DFT results

1. U2Ir2In [P4/mbm], (100) surface, 7.6 Å film: DFT-HSE06 (remark: doubtful) WF 3.3 eV
2. Ni2AuIn [P6mm], (10-10) face, 10.2 Å thick film: DFT-HSE06 WF 4.3 eV
3. TaNb2VC2 [P3m1], (11-20) surface, 4.6 Å film: r2SCAN+SOC (remark: doubtful) WF 3.4 eV
4. Ru4Ni3 [C2/m], (001) face, 7.6 Å thick film: DFT-r2SCAN WF 4.8 eV
5. Zr4Al [I4/m], (001) surface, 8.5 Å film: DFT-r2SCAN WF 3.7 eV
6. CsCl-type CaHg [Pm-3m], (110) surface, 7.9 Å film: DFT-PBEsol WF 3.2 eV
7. Sc5AsSe4 [Immm], (100) face, 7.6 Å thick film: DFT-r2SCAN WF 3.4 eV
8. Au8Ge [I4/mmm], (110) surface, 18.5 Å film: r2SCAN+SOC WF 5.0 eV
9. Mn2As [F-43m], (110) face, 3.9 Å thick film: DFT-PBEsol (remark: doubtful) WF 4.4 eV
10. La2InGe [Amm2], (010) face, 13.9 Å thick film: DFT-PBEsol WF 3.1 eV
11. Ti3NbC2N2 [R3m], (11-20) surface, 6.1 Å film: DFT-HSE06 WF 3.5 eV
12. Mn3Ga, (10-10) slab, ~9 Å thick, outermost Ga replaced by Zn: DFT-HSE06 (remark: doubtful: the cells may be in different spin or electronic states, so their differences needn't come from the stated change) WF 4.5 eV
13. Pd2Au3CuSn6 [P-3m1], (10-10) surface, 3.6 Å film: DFT-PBEsol WF 4.4 eV
14. NbIr, (001) slab, ~10 Å thick, outermost Nb replaced by Ta: DFT-PBEsol WF 4.3 eV
15. TiPtAu [I4mm], (110) face, 7.1 Å thick film: DFT-PBEsol WF 4.8 eV
16. Zr2PdH2 [I4/mmm], (100) surface, 4.7 Å film: DFT-PBEsol WF 4.1 eV
17. Al2PAs [P-6m2], (11-20) face, 10.9 Å thick film: MVS WF 5.9 eV
18. BaRh2In [R-3m], (11-20) face, 9.2 Å thick film: DFT-r2SCAN WF 3.3 eV
19. SrPdP [P-6m2], (11-20) face, 6.1 Å thick film: MS-PBEl WF 3.1 eV
20. Ca5MnP4 [Cm], (010) face, 8.1 Å thick film: DFT-PBEsol (remark: not the ground state) WF 3.1 eV
21. HfZr4CN4 [Imm2], (010) face, 4.6 Å thick film: r2SCAN+SOC WF 2.7 eV
22. TaMo6 [R-3m], (0001) surface, 12.7 Å film: BEEF-vdW WF 4.2 eV
23. MgHfPtPd [F-43m], (110) surface, 9.1 Å film: r2SCAN+SOC WF 4.1 eV
24. Pd3Au3Ag [P63/m], (10-10) face, 12.9 Å thick film: DFT-PBEsol WF 5.1 eV